Calculated properties

At the r²SCAN level, CaAgIrF6 (P-31c) shows a mean atomic volume of 15.1 A^3/atom.

At the r²SCAN level, Ti2FeIr (Fm-3m) shows a second-order elastic constant C11 of 308 GPa, a second-order elastic constant C12 of 134 GPa and a second-order elastic constant C44 of 84.0 GPa.

At the r2SCAN+rVV10 level, AgAu2AlTe4 (I-42m) shows a bandwidth of hyperbolic dispersion of 0.00 eV and an avg. Im ε_inter for λ from 800 to 2500 nm of 15.

According to r²SCAN, Ti3Ni2Rh2 (C2/m) has an imaginary part of the interband dielectric function at 3 eV of 26 and an imaginary part of the interband dielectric function at 5 eV of 11.

At the r2SCAN+U level, ZnNpO4 (Cmmm) shows a heat of formation of -2.47 eV/atom.

According to r2SCAN+rVV10, Na2AcScTe4 (P2/m) has an electron effective mass of 0.71 m_0.

At the r²SCAN level, Ba7Ti(BO3)6 (R-3) shows an E(VB) − E(VB−1) of 0.00 eV.

According to r2SCAN+rVV10, C18H14O4S3 (P2_1) has an electron effective mass m_n* (density of states) of 10 m_0, a conduction-band effective DOS at 300 K of 8.5e+20 cm^-3, an energy separation to the next conduction band of 0.00 eV, a valence band DOS mass of 15 m_0, an effective density of states at the valence band edge at 300 K of 1.5e+21 cm^-3 and an E(VB) − E(VB−1) of 0.00 eV.